Computed values

| Formula | Symmetry | Case | Theory | Remark | Result |
|---|---|---|---|---|---|
| free pair of neutral titanium and rubidium atoms | - | lowest state found, impact parameter b = 0, vs. E_cm | scalar-relativistic ωB97M-V | not checked against measurements | distance of closest approach (at 1 eV) 2.316 Å; distance of closest approach (at 3 eV) 2.006 Å; distance of closest approach (at 10 eV) 1.679 Å; distance of closest approach (at 30 eV) 1.385 Å; distance of closest approach (at 100 eV) 1.070 Å; distance of closest approach (at 300 eV) 0.813 Å |
| Si (Fd-3m) substitutionally doped with 1.5×10²¹ cm⁻³ Al (3.12 at.%) | - | periodically doped with neutral impurities, r2SCAN cell parameters from before doping, excluding SOC | TASK on r²SCAN geometries | not checked against measurements | dopant scattering potential for holes (rms matrix element times cell volume, between states 0.82 Å⁻¹ apart and 0.32 eV from the band edge) 110 eV Å³ |
| monoclinic (P21/c) HfO2 with Lu on 12.5% of the cation sites and Ta on 12.5% of the cation sites | - | stress-free, one quasi-random Hf24Lu4Ta4O64 cell | r²SCAN+rVV10 | - | mean Bader charge of Lu 2.21 e; mean Bader charge of Hf 2.72 e; mean Bader charge of Ta 3.04 e; mean Bader charge of O -1.35 e |
| monoclinic hafnium dioxide | P2_1/c | F at an interstitial site | DFT-r2SCAN | the guest may have taken a host atom's site | Bader charge of the F atom (defect charge +1) -0.80 e |
| HfZrO4 | Pc | interstitial H, polar orthorhombic phase, Hf and Zr in alternate (001) planes, charge -1 | DFT-r2SCAN | such values missed their lab check, which had only other elements; the frozen core may make Hf's shifts 10 to 20% too large | initial-state Hf 4f binding-energy shift from the perfect crystal (one atom 2.0 Å from the defect's centre) -0.11 eV; initial-state Hf 4f binding-energy shift from the perfect crystal (one atom 2.6 Å from the defect's centre, the lower in value of 2 sorts there) -0.09 eV; initial-state Hf 4f binding-energy shift from the perfect crystal (one atom 2.6 Å from the defect's centre, the higher in value of 2 sorts there) 0.10 eV; initial-state Hf 4f binding-energy shift from the perfect crystal (one atom 3.2 Å from the defect's centre) -0.07 eV |
| gaseous GeH2Br | - | name: bromogermyl radical | binary-encounter-Bethe (BEB) theory on Hartree-Fock orbitals with an ωB97M-V threshold | not checked against measurements | electron-impact ionization rate coefficient (Maxwellian electrons, kT = 2 eV) 3.5e-16 m³/s; electron-impact ionization rate coefficient (Maxwellian electrons, kT = 3 eV) 2.6e-15 m³/s; electron-impact ionization rate coefficient (Maxwellian electrons, kT = 5 eV) 1.5e-14 m³/s; electron-impact ionization rate coefficient (Maxwellian electrons, kT = 10 eV) 7.1e-14 m³/s |
| amorphous In-Ga-Zn oxide (In:Ga:Zn = 1:1:4) | - | Zn atom (bonded to 4 O at 1.89 to 2.42 Å), defect-free, quenched sample 4 | LAK on r²SCAN geometries | such values missed their lab check; a learned potential made the glass | quadrupole coupling C_Q of ⁶⁷Zn 42.6 MHz |
| cyclo[CH(SiI)CHCHCHCH]* → C5H5* + SiI* on the Si-terminated IrSi(011) surface (b < a < c) | - | - | harmonic transition-state theory on optB88-vdW//rev-vdW-DF2 | the same calculation in rev-vdW-DF2 missed its lab check on barriers; an adsorbate has partly split; no saddle, as the path falls straight to the products; further bonds break past the saddle | log10 of the backward rate constant in s⁻¹ (300 °C, per site at unit coverages) 11.1 |
| vacancy of Se beside a vacancy of Se across the layer in free-standing monolayer GeSe (puckered) | - | - | r²SCAN+rVV10 | - | most stable charge with Fermi level in mid gap 0.00 e |
| AlN(0001), with NH2 on three in four of the top Al atoms and NH3 on the rest | - | reaction N-H* + Ru(EtCp)(dmpd) → N-Ru(EtCp)* + Hdmpd (Ru(EtCp)(dmpd) = (2,4-dimethylpentadienyl)(ethylcyclopentadienyl)ruthenium), 1.00 nm² cell | optB88-vdW//r²SCAN+rVV10 | not checked against measurements; the polar slab has an unscreened field | reaction energy (from the separated reactants to the separated products) 0.27 eV |
| amorphous SiO2 with 4.1 OH per nm² | - | reaction O-[C2H6ClSi]* + Ru(EtCp)2 → O-Ru(EtCp)* + [C2H6ClSi]EtCp (Ru(EtCp)2 = bis(ethylcyclopentadienyl)ruthenium) at a full inhibitor layer of dichlorodimethylsilane (bound by SiMe2Cl2 + H* → SiC2H6Cl* + HCl; 2.8 per nm²), less one molecule per cell,, 1.45 nm² cell | HSE06-D3(BJ)//r²SCAN+rVV10 | not checked against measurements; from a constrained structure, not a true saddle; one patch of a glass that a learned potential made; the slab has a lower form | transition-state energy (relative to the separated reactants) 2.19 eV; activation barrier (from the adsorbed state) 3.13 eV |
| gas-phase dissociation WOCl4(PMe3) → WOCl4 + PMe3 | - | - | r²SCAN-D4//ωB97X-D3(BJ) | not checked against measurements | bond dissociation energy at 0 K 1.03 eV |
| Al0.67Sc0.33N (wurtzite), B content 8.33% of cation sites | - | (0001) film, 0% biaxial strain, one Al28Sc16B4N48 SQS, single-domain | DFT-PBEsol | the same calculation in r2SCAN+rVV10 missed its lab check | piezoelectric constant d33,f of a clamped film (along its normal) 13.70 pm/V |
| amorphous In-Ga oxide (In:Ga = 3:1) | - | In atom (bonded to 6 O at 2.10 to 2.48 Å), defect-free, quenched sample 2 | DFT-r2SCAN | such values missed their lab check, which had only other elements; a learned potential made the glass | quadrupole coupling C_Q of ¹¹⁵In 229 MHz; field-gradient asymmetry η 0.49 |
| OH-terminated amorphous Al2O3 (7.2 OH nm⁻²) | - | surface O atom (bonded to 3 Al; 3.0 Å below the adsorbate-free surface's top heavy atom) beside reacted HBr (split into Br (with no bond to the surface) and H (on O)), surface coverage 0.90 nm⁻² | PBEsol ΔSCF on r²SCAN+rVV10 geometries | its lab check passed, but had no case like this; one small patch, and a learned potential made the glass; the surface is metastable, as it has a lower form; other products may be lower | core-level O 1s binding energy (from the vacuum level of the adsorbate-free surface, calibrated to one measured line) 535.74 eV; core-level O 1s binding-energy shift (relative to the substrate's own line) -0.30 eV |
| protolytic elimination of HCl from WO2Cl2 + HI to form WO2ClI in the gas phase | - | - | ωB97M-V//ωB97X-D3(BJ) | - | Eckart tunneling factor at the highest transition state (100 °C) 1.3; Eckart tunneling factor at the highest transition state (200 °C) 1.2; Eckart tunneling factor at the highest transition state (300 °C) 1.1; Eckart tunneling factor at the highest transition state (400 °C) 1.1 |